{"compound": "reaction Ru(CH2CHCHCH2)(PhEt)* → Ru(CH2CHCHCH)(PhEt)* + H* on Ru(10-15) precovered with 1.2 PhEt per nm²", "system": "1.69 nm² cell, PhEt: ethylbenzene", "method": "optB88-vdW//rev-vdW-DF2", "remark": "the same calculation in rev-vdW-DF2 missed its lab check on clean surfaces' barriers; it binds differently on the clean surface", "energy of the transition state less that on the clean surface, both relative to the gas [eV]": -0.71}